With r²SCAN+rVV10, we obtain for Rb2BeGeBr6 in R3 a mean Rb Bader volume of 31.6 Å^3, a mean Be Bader volume of 2.5 Å^3, a mean Ge Bader volume of 19.1 Å^3 and a mean Br Bader volume of 41.5 Å^3.

Calculations on Ta3W2Mo3 in Pmmm with r2SCAN yield a formation energy of -0.1 eV/atom.

With r²SCAN+rVV10, we obtain for AgGeCl3 in R3c an electron effective mass for density of states calculations of 4.1 m_e, a NC (300 K) of 2.1e+20 per cm³, an energy offset of the second conduction band from the first of 0.06 eV, a hole eff. mass of 1.4 m_e, a hole density-of-states effective mass of 1.3 m_e and an effective DOS Nv (T = 300 K) of 3.9e+19 per cm³.

Calculations on EuGa4 in I4/mmm with r2SCAN yield a formation energy of -0.5 eV/atom.

With r²SCAN+U shifted to the HSE06 gap, we obtain for Sr4CoRe2O12 in R-3m a static refractive index n(0) of 2.37, an electronic part of the relative permittivity (εel) of 5.62, a refractive index at 589 nm of 2.64, a double refraction at long wavelengths of 0.027, a birefringence (λ = 589 nm) of 0.042 and a direct absorption onset at α = 1 μm⁻¹ of 2.32 eV.

Calculations on Ti2RhAl in F-43m with r2SCAN yield a density of states at the Fermi energy of 0.75 per eV per atom.

With r2SCAN, we obtain for TiVMn2As4 in P2/m a formation energy of -0.6 eV/atom.

With r²SCAN+rVV10, we obtain for NaC3H2O3N3·H2O in P-1 a single-crystal elastic constant C24 of 3.7 GPa, a single-crystal elastic constant C25 of -7.9 GPa, a single-crystal elastic constant C26 of -9.4 GPa, a single-crystal elastic constant C34 of -0.8 GPa, a single-crystal elastic constant C35 of -19.1 GPa and a single-crystal elastic constant C36 of 0.1 GPa.

With r2SCAN, we obtain for Ti3TlN in Pm-3m a CIE L* of 77, a CIELAB red-green coordinate a* of -4, a b* (CIELAB color) of -2 and a chroma C* of 5.

With r²SCAN+rVV10, we obtain for Na3Bi2NpTe6 in C2/m a Bi 6s PDOS per atom integrated over occupied states of 2.0, an occupied Bi 6s band center relative to the valence band maximum of -10.72 eV, a Bi 6p PDOS per atom integrated over occupied states of 2.5, a Np 6d PDOS per atom integrated over occupied states of 1.9, a Np 5f PDOS per atom integrated over occupied states of 4.2 and an occupied Np 5f band center relative to the valence band maximum of -0.37 eV.

Calculations on La2YPt9 in R-3m with r2SCAN yield a reflectivity at 450 nm of 54 %, a reflectivity at 550 nm of 57 %, a reflectivity at 633 nm of 61 % and a reflectivity at 650 nm of 61 %.

Calculations on Zr2RhSi in Pmc2_1 with r2SCAN yield a bare Drude plasma energy of 2.76 eV, a lowest bare plasma energy over all polarisations of 1.96 eV, a lowest plasmon energy of 16.71 eV, a Q_LSP (−ε′/ε″) at 633 nm of 0.03, a solar absorptivity of the opaque material of 41 % and a T_vis of a 10 nm film of 20 %.

Calculations on BaAu2ZnIn in I-4m2 with r2SCAN yield a mean Ba Bader volume of 26.7 Å^3, a mean Au Bader volume of 28.7 Å^3, a mean Zn Bader volume of 17.6 Å^3 and a mean In Bader volume of 21.8 Å^3.

Calculations on CsSrPuBr6 in P-31c with r²SCAN+U yield a Pu-projected spin moment magnitude from a calculation with spin-orbit coupling of 4.65 Bohr magnetons and a net spin moment with SOC of 4.86 μB per formula unit.

Calculations on Ba4GeN4 in P-1 with r2SCAN yield an effective electron mass at 28° to the [1−11] direction of 0.86 m_e, an effective electron mass at 2° to the [11−1] direction of 1.0 m_e and an effective electron mass at 19° to the [011] direction of 1.4 m_e.

With r2SCAN, we obtain for CaPtO3 in R-3 a mh (∥ ab) of 3.5 m_e and a hole eff. mass (c direction) of 7.3 m_e.